| compound | space group | system | method | remark | z(He) − z(topmost host atom) [Å] |
|---|---|---|---|---|---|
| Si | Fd-3m | cleavage through a sheet of interstitial He in the (111) plane, 1.95 He per nm² or 1 per 4 primitive cells of the plane, neutral cell, cut between atomic planes 2.36 Å apart, with He on the relaxed surface after cleaving | DFT (r2SCAN) | the height means little; the guest has left the surface | 5.43 |
| Cu | Fm-3m | decohesion at a (111) layer of interstitial helium atoms, 4.52 He per nm² or 1 per 4 primitive cells of the plane, neutral cell, cut between atomic planes 2.06 Å apart, with He on the relaxed surface after cleaving | DFT (r2SCAN) | the height means little | 3.72 |